At the AM05 level, ZrTaSiGe (space group Pmm2) (under 16 GPa) shows a density of electronic states g(E) within roughly 0.2 eV on either side of the Fermi level of 0.424 states/eV per atom.
According to DFT-PBEsol, SnHgSeTe (space group Pmm2) (-3% strain along the [001] axis, no transverse cell relaxation) has a density of electronic states g(E) within roughly 0.2 eV on either side of the Fermi level of 0.230 states/eV per atom, a mean Fermi speed of 7.238 10⁵ m/s, an E(ε) − E(0) of 3.852 meV per atom and a uniaxial stress (tension positive) of -1.631 GPa.
According to DFT (r2SCAN), NbPBr (space group P-6m2) (remark: doubtful) has a density of electronic states g(E) within roughly 0.2 eV on either side of the Fermi level of 0.396 states/eV per atom.
At the r2SCAN+rVV10 level, AlBNP (space group P3m1) shows a density of electronic states g(E) within roughly 0.2 eV on either side of the Fermi level of 0.190 states/eV per atom.
At the PBE+D3 level, InGa2As2Sb (space group P3m1) (-1% equibiaxial strain in (10-10)) (remark: doubtful) shows a density of electronic states g(E) within roughly 0.2 eV on either side of the Fermi level of 0.024 states/eV per atom.
At the DFT (r2SCAN) level, TiMoS2Te2 (space group P-6m2) (+1.5% equibiaxial strain in (0001)) shows a density of electronic states g(E) within roughly 0.2 eV on either side of the Fermi level of 0.648 states/eV per atom.
According to DFT-PBE, ZrHf3N4 (space group Cmmm) has a density of electronic states g(E) within roughly 0.2 eV on either side of the Fermi level of 0.306 states/eV per atom.
According to DFT (r2SCAN), rock-salt HfC (space group Fm-3m) (+3% biaxial strain in the (110) plane) has a density of electronic states g(E) within roughly 0.2 eV on either side of the Fermi level of 0.121 states/eV per atom, an E(ε) − E(0) of 36.88 meV per atom and a half-trace of the in-plane stress tensor (compression negative) of 15.44 GPa.
According to AM05, Ti2W3 (space group C2/m) has a density of electronic states g(E) within roughly 0.2 eV on either side of the Fermi level of 1.097 states/eV per atom.
According to DFT-PBE, NbTlAlAs2 (space group P-4m2) has a density of electronic states g(E) within roughly 0.2 eV on either side of the Fermi level of 0.517 states/eV per atom.
At the rSCAN level, cadmium germanium nitride (space group P3m1) shows a density of electronic states g(E) within roughly 0.2 eV on either side of the Fermi level of 0.113 states/eV per atom.
According to DFT (r2SCAN), CdTiBi2 (space group R-3m) has a density of electronic states g(E) within roughly 0.2 eV on either side of the Fermi level of 0.636 states/eV per atom and a mean Fermi speed of 5.672 10⁵ m/s.